compound & space group & case & functional & result \\
\hline
Pb2Mg2SSe3 & P4mm & at 1.5 GPa & M06-HF & calculated band gap 6.0 eV \\
Y2Hf2Ni3 & R-3m & - & DFT (PBEsol) & density of electronic states g(E) within roughly 0.2 eV on either side of the Fermi level 0.819 states/eV per atom \\